{"compound": "RuO2", "space_group": "P42/mnm", "system": "F trapped at a vacancy of Ru, F next to 2 Ru and 2 O, host O displaced off the lattice sites", "method": "DFT-r2SCAN", "remark": "run without spin, though r2SCAN would give the crystal moments", "shortest F-Ru distance [Å]": 2.05, "shortest F-O distance [Å]": 2.50, "distance of F from the nearest ideal O site (a vacated one) [Å]": 0.03, "distance of F from the nearest vacated Ru site [Å]": 1.9}
{"compound": "ruthenium (Ru)", "space_group": "P6_3/mmc", "system": "defect pair of aluminum and off-center fluorine, each replacing one ruthenium atom,, separated by 1.83 Å, their lattice sites by 2.71 Å, 3 host atoms adjacent to both, 4 Ru around F, 96-site supercell", "method": "DFT-r2SCAN", "shortest F-Ru distance [Å]": 2.32, "displacement of F off the lattice site [Å]": 1.07}